First-principles data

IrO2 (iridium(IV) oxide) (P42/mnm), rutile-type structure, in shear on (110) along [001], other stresses relaxed by r²SCAN -> interatomic distance of the most elongated Ir-O neighbor pair at 0% applied shear strain 1.958 Å, interatomic distance of the most elongated Ir-O neighbor pair at 1.4% applied shear strain 1.959 Å, interatomic distance of the most elongated Ir-O neighbor pair at 3.5% applied shear strain 1.961 Å, interatomic distance of the most elongated Ir-O neighbor pair at 7% applied shear strain 1.967 Å, interatomic distance of the most elongated Ir-O neighbor pair at 10.5% applied shear strain 1.978 Å, interatomic distance of the most elongated Ir-O neighbor pair at 14% applied shear strain 1.993 Å